First-principles data

DFT-r2SCAN gives a freestanding sheet of GaN (remark: without LO-TO splitting) a highest zone-center phonon frequency of 740 cm⁻¹.